First-principles data

Formula	Symmetry	Case	Theory	Remark	Result
HfCp2Me2 adsorbed on amorphous Si3N4 with 4.3 NH2 and 4.3 NH per nm²	-	molecular adsorbate, areal density 0.86 nm⁻²	r2SCAN+rVV10	not checked against measurements; one small patch, and a learned potential made the glass; the surface is metastable, as it has a lower form	adsorption energy (negative if bound) -0.86 eV
gas-phase reaction SiCl3OH → SiCl2OH + Cl	-	-	a collision-limit estimate on CCSD(T)//PBE0-D3(BJ) with Lindemann falloff	not checked against measurements	log10 of an upper bound on the rate constant in s⁻¹ (300 °C, in 100 Pa of N2) -24.8
Ga2O3 (amorphous)	-	O atom (bonded to 3 Ga; 3.06 Å from the defect) at an O vacancy holding two H (charge +2; as one H on metal and a hydroxyl; the missing O was bonded to 4 Ga; nearest metals Ga at 1.8 Å, Ga at 2.1 Å, Ga at 2.2 Å, Ga at 2.4 Å and Ga at 3.3 Å)	r2SCAN	not checked against measurements; a learned potential made the glass; without the cell's charged background, about 0.2 eV higher per unit of positive charge; with the core hole its sign may differ	initial-state O 1s binding-energy shift (relative to its element's mean in the defect-free film) 0.49 eV; initial-state O 1s binding-energy shift (relative to the same atom without the defect) 0.51 eV
S in place of one Si atom in the top plane of the Ru/Si-terminated CsCl-type RuSi(110) surface	-	relaxed S position: off-site	RPBE on rescaled rev-vdW-DF2 geometries	the same calculation in rev-vdW-DF2 missed its lab check on pure metals	substitution energy (S taken from gaseous H2S minus H2, Si returned to solid Si) 0.80 eV; segregation energy (from the like site 4.2 Å deep, negative if this site is favored) -1.76 eV
gas-phase reaction SnEt → Sn + Et	-	-	a collision-limit estimate on r2SCAN-D4//PBE0-D3(BJ)	not checked against measurements; spin-orbit coupling is treated only roughly	log10 of an upper bound on the high-pressure rate constant in s⁻¹ (200 °C) -1.6; log10 of an upper bound on the high-pressure rate constant in s⁻¹ (300 °C) 1.4; log10 of an upper bound on the high-pressure rate constant in s⁻¹ (400 °C) 3.5
a-SiCN:H with 21 at.% H (modeled as Si46N32C26H28)	-	reaction Si-N + H2O → Si-OH + H-N of one molecule with one Si-N bond, for a single 1.84 Å bond selected for its low transition-state energy, attacked Si coordinated by 1 N and 3 C, leaving N by 3 Si at 84° and 132° to that bond	rev-vdW-DF2 on r2SCAN+rVV10 geometries	not checked against measurements; the glass is a bond-switching model; this glass's gap and easiest reactions may be those of defects	energy of the molecule beside the bond before it reacts (relative to the free gas and the empty glass) -0.38 eV
gaseous SnCl2Br2	-	name: dibromodichlorotin	ωB97M-V without VV10//ωB97X-D3(BJ)	not checked against measurements	mean static electronic polarizability 16.2 Å³
GaN	P63mc	H on N's site at the threading mixed (a+c) dislocation, Burgers vector 1/3⟨11-23⟩, line along [0001], glide plane (1-100), lowest core structure found, one defect per 10.4 Å of line	HSE06 on r2SCAN geometries	the same calculation in r2SCAN missed its lab check in Si; may not be converged with the cell's size	binding energy to the dislocation (positive if they attract, charge +2) 3.05 eV; binding energy to the dislocation (positive if they attract, charge 0) 3.94 eV
hydroxylated anatase TiO2(001) surface with 4.7 terminal OH per square nanometre	-	etch step *Ti + *OH + HF(g) + HF(g) → *Ti-F + HF(g) + H2O(g) (HF turning OH into H2O, with a second HF as the proton's relay), 1.28 nm^2 surface supercell	RPBE//r2SCAN+rVV10	not checked against measurements	activation barrier (from the adsorbed state) 0.80 eV; transition-state energy (relative to the separated reactants) 0.06 eV
WC	P-6m2	silver diffusion by exchange with a vacancy, substituting for C, as a complex with a vacant C site	PBEsol on r2SCAN geometries	the same calculation in r2SCAN missed its lab check; an upper bound	activation energy of diffusion at a fixed vacancy concentration 2.77 eV
InGaZnO4 (amorphous)	-	Zn atom (bonded to 5 O; 3.60 Å from the defect) at an O vacancy holding one H (charge -1; as H on metal; the missing O was bonded to 3 In and 1 Ga; nearest metals Ga at 1.5 Å, Zn at 1.9 Å, Ga at 2.2 Å, Zn at 3.2 Å and Ga at 3.3 Å)	r2SCAN	not checked against measurements; a learned potential made the glass; metals trap two of the electrons, and in HSE06 such forms are almost never as stable as charge +1; without the cell's charged background, about 0.2 eV higher per unit of positive charge; with the core hole its sign may differ	initial-state Zn 1s binding-energy shift (relative to its element's mean in the defect-free film) 0.10 eV; initial-state Zn 1s binding-energy shift (relative to the same atom without the defect) 0.03 eV
gas-phase ion-pair formation e⁻ + InHMe → InMe⁺ + H⁻ + e⁻	-	-	PBE0-D3(BJ)//ωB97X-D3(BJ)	not checked against measurements	thermochemical threshold energy at 0 K 8.08 eV
nitrogen incorporated in place of oxygen in an amorphous Ga-Zn-O network (Ga-to-Zn ratio of 2 to 1)	-	at an O site with original Ga–O bonds of 1.85 and 1.92 Å and Zn–O bonds of 2.20 and 2.24 Å	HISS	a learned potential made the glass; not checked against measurements, and a related check on crystals missed; a single hole may be bound too weakly; one site in one model; may include the glass's own relaxation	transition level below conduction band (+1/0) 2.14 eV; transition level below conduction band (0/-1) 1.64 eV; transition level above valence band (+1/0) 2.10 eV; transition level above valence band (0/-1) 2.60 eV
zinc-blende SiGe	-	iron in an interstitial position, an ordered alloy, charge +1, spin 3/2, about C3v symmetry, nucleus: Ge with 4 Si at 2.40 to 2.47 Å and 1 Fe at 2.78 Å, 2.78 Å from the atom with the most spin, mean of 3 alike	HSE06	the isotropic part lacks core polarization	isotropic ⁷³Ge hyperfine coupling a -3.48 MHz; axial ⁷³Ge hyperfine coupling b (A∥ = a + 2b) -0.48 MHz
amorphous In-Zn oxide (In:Zn = 2:1)	-	O atom (of a hydroxyl; neighbours In at 2.17 Å (which has 5 O), In at 2.19 Å (6 O); H at 0.991 Å; 0.99 Å from the defect) at interstitial H (charge +1; as a hydroxyl; nearest metals In at 2.4 Å, In at 2.7 Å, In at 2.8 Å, In at 2.9 Å and In at 3.3 Å)	HSE06 on r2SCAN geometries	such values missed their lab check; a learned potential made the glass; the sign means little, as η is near 1	quadrupole coupling C_Q of ¹⁷O 5.32 MHz; field-gradient asymmetry η 0.96
gas-phase reaction Al(N(CH3)2)F2 → Al(N(CH3)2)F + F	-	-	optB88-vdW//PBE0-D3(BJ)	not checked against measurements	reaction enthalpy at 298 K 653.0 kJ/mol
near-interface Si dangling-bond defect backed by one Si and two O in SiO2 on Si(001) (model 2)	-	0.9 Å into the amorphous SiO2 from interface 1, total charge -1, reaction: Si-H + H in a bond of the channel → bare Si + H2	HSE06	one path at one site in one model; the bonds that change differ from those named; an end point may not be fully relaxed; more than one step, with one saddle converged; this method missed its lab check	forward barrier 1.21 eV
H/Si(100)-(2×1) at 1 ML coverage (one H on each dimerized Si)	-	band of the Si-H stretch of SiH bonded to three Si (2 modes per cell) at the reacting site before the step Si-H* + SiMe3Cl → Si-SiMe3* + HCl, supercell cross-section 1.2 nm²	PBEsol	not checked against measurements; rough, from few k-points	infrared intensity (per cell, summed over both in-plane directions) 38 km/mol
CHCHC* → CHCC* + H* on the Al-terminated Al3Ta(110) surface	-	-	optB88-vdW//rev-vdW-DF2	not checked against measurements	reaction energy (each species adsorbed separately) 0.35 eV
Ta single atom + V_S(top) in free-standing 1T-HfS2 monolayer	-	-	r2SCAN+rVV10	this method missed its lab check	binding energy (at its deepest site, against the free atom, positive if bound) 5.88 eV; energy relative to the free atom (at the transition state for passing through) -3.09 eV; energy relative to bulk Ta (at its deepest site) 2.43 eV; energy relative to bulk Ta (at the transition state for passing through) 5.22 eV; energy relative to an adatom on the pristine sheet (at its deepest site) -0.71 eV; energy relative to an adatom on the pristine sheet (at the transition state for passing through) 2.08 eV
(-111) surface of β-ZrF4	-	reaction Zr* + 4 F* + C2H6(g) → Zr vacancy + ZrF3(C2H5)(g) + HF(g) at a top Zr atom (originally bonded to 6 F), 1.80 nm^2 surface supercell	RPBE//r2SCAN+rVV10	r2SCAN+rVV10 missed its lab check on which materials etch	overall reaction energy per atom removed 2.95 eV
AlCl adsorbed on Co(0001)	-	cell cross-section 0.85 nm^2	r2SCAN+rVV10//rev-vdW-DF2	not checked against measurements; lies above a mixture of thinner and denser layers in rev-vdW-DF2; its magnetic state may differ from rev-vdW-DF2's	mean adsorption energy per adsorbate (negative if bound) (4.7 per nm²) -3.11 eV
non-crystalline In–Ga–Zn oxide with [In]:[Ga]:[Zn] = 4:2:3	-	O atom (bonded to 1 In, 1 Ga and 2 Zn; 3.00 Å from the defect) at an O vacancy (charge +2; the missing O was bonded to 1 In, 1 Ga and 1 Zn; nearest metals Zn at 2.0 Å, Ga at 2.5 Å, In at 2.5 Å, Zn at 3.2 Å and Ga at 3.6 Å)	HSE06 on r2SCAN geometries	such values missed their lab check; a learned potential made the glass	quadrupole coupling C_Q of ¹⁷O -2.32 MHz
layer of adsorbed NO on Si-terminated ZrSi2(021) (lattice parameters c < a < b)	-	cell cross-section 0.92 nm^2	rev-vdW-DF2	lies above a mixture of thinner and denser layers in rev-vdW-DF2	work function (3.3 per nm²) 4.75 eV; mean Bader charge per adsorbate (3.3 per nm²) -2.23 e
C	Fd-3m	interstitial Mg, neutral	HSE06 (partly with r2SCAN force constants) + T-matrix and Boltzmann transport	the same calculation in r2SCAN missed its lab check; rough, as it's largely extrapolated to long waves; from a small supercell, whose images affect the defect strongly	lattice thermal conductivity at 300 K (1e21 defects/cm³) 210 W/(m K)
wurtzite AlN	P63mc	vacancy-mediated iron diffusion on the aluminum sublattice, path: the lowest for long-range travel within one plane, charge -3	r2SCAN	a rival form or path lies close; the supercell may bias an open shell's anisotropy; not checked against measurements	migration barrier at a hydrostatic volume change of -1.5% 2.207 eV; migration barrier at a hydrostatic volume change of +1.5% 2.323 eV; migration barrier at -2% biaxial strain in the (001) plane 1.950 eV; migration barrier at +2% biaxial strain in the (001) plane 2.584 eV; migration barrier at -1% strain under uniaxial stress along [100] in the most favourable orientation 2.111 eV; migration barrier at +1% strain under uniaxial stress along [100] in the most favourable orientation 2.276 eV
single Si atom adsorbed on W(110)	-	-	r2SCAN+rVV10	-	distance to the nearest W atom (at its lowest site) 2.43 Å; height above the clean surface's outermost atom (at its lowest site) 1.77 Å; Bader charge (at its lowest site) -0.33 e; magnitude of its Hirshfeld spin moment (at its lowest site) 0.00 μB
aqueous cleavage of the Si-Si bond of Si(OH)-Si under the dimer of a nine-atom cage cut from Si(100) and capped with H (a cluster model of silicon) by water	-	pure water, 3 explicit water molecules added, associative alternative to the lowest pathway identified	r2SCAN-D4/SMD//B3LYP-D4	this method missed its lab check	Gibbs energy barrier at 25 °C (largest rise from the reactants or any minimum reached first) 86.5 kJ/mol
H2S adsorbed on fluorinated MgO(111), with 13.1 bridging F per nm²	-	coverage 1.09 per nm², intact	r2SCAN+rVV10	-	deformation energy of the surface 0.00 eV; deformation energy of the adsorbate 0.00 eV; interaction energy of the deformed adsorbate and surface -0.14 eV; nonlocal dispersion term of the adsorption energy -0.09 eV; zero-point energy change on adsorption 0.03 eV; highest harmonic wavenumber of the adsorbate 2710 cm-1
non-crystalline In–Ga–Zn oxide with [In]:[Ga]:[Zn] = 2:2:1	-	Zn atom (bonded to 4 O at 1.92 to 2.17 Å), sample 4, generated by quenching, no defect introduced	r2SCAN with semicore states	such values missed their lab check; a learned potential made the glass	quadrupole coupling C_Q of ⁶⁷Zn 24.9 MHz
MoSi2-type Ti2Pd	-	structure optimized with r2SCAN	PBEsol + Boltzmann transport with a constant relaxation time	the same calculation in r2SCAN missed its lab check on Hall coefficients for a constant mean free path	ordinary weak-field Hall coefficient at 295 K (negative if electron-like) (field along a) 0.501 ×10⁻¹⁰ m³/C; ordinary weak-field Hall coefficient at 295 K (negative if electron-like) (field along c) -0.842 ×10⁻¹⁰ m³/C; ordinary weak-field Hall coefficient at 295 K (negative if electron-like) (averaged over directions) 0.053 ×10⁻¹⁰ m³/C
wurtzite AlN co-doped with Zn (8.33% of cation sites) and Hf (8.33% of cation sites)	-	(0001) film, biaxial strain ε = +2%, one quasi-random cation arrangement in an Al40Zn4Hf4N48 cell	r2SCAN	not checked against measurements	static permittivity perpendicular to c (at fixed strain) 8.96; static permittivity along c (at fixed strain) 12.00